Computed values

When L11 AgSbTe2 is calculated with r²SCAN, for the best-conducting or the mean polarisation (remark: above a zero of ε1 at 0.43 eV that is too damped to count), the energy of the lowest plasmon for the best-conducting or the mean polarisation is 6.54 eV.

When monoclinic ZrCu3Si2 (space group C2/m) is calculated with r²SCAN+rVV10, for the best-conducting or the mean polarisation (remark: above a zero of ε1 at 1.25 eV that is too damped to count), the energy of the lowest plasmon for the best-conducting or the mean polarisation is 17.73 eV.

When CaCu5-type YFe5 (space group P6/mmm) is calculated with r²SCAN, for the best-conducting or the mean polarisation, the energy of the lowest plasmon for the best-conducting or the mean polarisation is 8.54 eV.

We ran r²SCAN, for the best-conducting or the mean polarisation on Ti6Re5Sn (space group Immm) (remark: above a zero of ε1 at 0.99 eV that is too damped to count) and found that its energy of the lowest plasmon for the best-conducting or the mean polarisation is 15.40 eV.